Calculations on aluminum hafnium niobium carbide (Al4Hf2NbC6) (R-3m, rhombohedral) with N12 yield a density of states within about 0.4 eV of the Fermi energy of 0.185 states/eV per atom.

With HSE06, we obtain for the (001) facet of Mn6Co5Pt intermetallic (Immm, orthorhombic) (18.2 Å thick layer) a WF of 4.0 eV.